Calculated properties

LaNb6Ga4B8 (#65), nonmagnetic calculation by DFT-r2SCAN → density ρ 6.68 g/cm³, cohesive energy 6.05 eV/atom, DOS at EF 0.376 per eV per atom
Al8Cr3O15 (P2/m) by r2SCAN+U → E_form -3.01 eV/atom
RhGa3P2 (C2/m) by r2SCAN+rVV10 → net magnetization 0.00 μ_B/atom
Ca15CrMn2Bi6N6 (#123) by r2SCAN+rVV10 → rigidity modulus 50.6 GPa, tensile modulus 120 GPa
BaNi2Pd3 (#191) by DFT-r2SCAN → maximum on-site magnetic moment 0.84 Bohr magnetons, magnetization 0.23 T, abs((N_↑ − N_↓)/(N_↑ + N_↓)) at EF 77 %, energy by which FM order is favored over the best competing order 6 meV per magnetic atom
AlReO4 (#109) by DFT-r2SCAN → maximum on-site magnetic moment 0.95 Bohr magnetons, magnetization 0.00 T, energy by which FM order is favored over the best competing order -5 meV per magnetic atom
Sr3Er2Ru12O36 (P-3m1) by DFT-r2SCAN → B0 111 GPa
LiLuScTaO6 (#7) by DFT-r2SCAN → E_form -3.40 eV/atom
Y2Mn2O5 (#62) by DFT-HSE06 → maximum on-site magnetic moment 4.03 Bohr magnetons, magnetization 0.00 T, energy by which FM order is favored over the best competing order -112 meV per magnetic atom
LaTi3O6 (#11) by r2SCAN+U → maximum on-site magnetic moment 0.66 Bohr magnetons, magnetization 0.00 T, energy by which FM order is favored over the best competing order -100 meV per magnetic atom
TiGe2N4 (#74) by DFT-r2SCAN → O2 mass uptake (step 1) 12.8 %
Sc2B4O9 (Pc), no spin by DFT-r2SCAN → theoretical Eg 4.13 eV
HfGe2N4 (#194) by DFT-r2SCAN → density ρ 7.10 g/cm³, ΔE vs. competing phases 148 meV per atom, cohesive energy 5.34 eV/atom
Ba5CAs2 (#88) by DFT-r2SCAN (remark: the magnetic order is undecided) → maximum on-site magnetic moment 0.03 Bohr magnetons, magnetization 0.01 T, abs((N_↑ − N_↓)/(N_↑ + N_↓)) at EF 84 %
FeIr4Al2B (#38) by DFT-r2SCAN → rigidity modulus 100 GPa, tensile modulus 267 GPa
Li3MnO4 (#31) by r2SCAN+U → atomic volume 10.3 Å³ per atom